Computed values

Mg4La4Bi3SbO2 (Amm2) by HSE06 -> E_f -1.37 eV atom⁻¹
TeSe3O (P1), arsenic substitutional on selenium (As(Se)) (site 4 of 6), 1 in 18 by TM (remark: doubtful: it includes the strain energy of another functional's geometry) -> substitution energy 1.05 eV
La2AgSi3(11-20) slab (P-6m2), 8.4 Å film by r2SCAN+SOC (remark: doubtful: it includes the strain energy of another functional's geometry) -> surface energy σ 1.05 J/m2
AlGeO3 (P-31m), (10-10) surface, 4.2 Å film by MS-PBEl -> IP 6.54 eV
Sc5Ga2N7 (C2/m), neutral vacant nitrogen site (Va(N)) (site 4 of 4), 42-atom cell, from the pure elements by HSE06 (remark: doubtful: it includes the strain energy of another functional's geometry) -> ΔEf 3.17 eV
LaPdSi (P63/mmc), Sn substituting for Si, 1 in 8 by HSE06 -> DOS near EF (about ±0.4 eV) 0.547 states/eV per atom
Hf3Zr3GaSb2 (P-62m) by PBEsol -> second-order elastic constant C33 169.7 GPa, second-order elastic constant C44 77.72 GPa, VRH Poisson's ratio 0.277, longitudinal wave speed cL in a polycrystal 4.670 km s⁻¹, S-wave velocity of the polycrystalline material 2.594 km s⁻¹, Debye temperature from elastic constants 312.1 K
Hf2ZnC (P21/m) by HSE06 -> DOS near EF (about ±0.4 eV) 0.323 states/eV per atom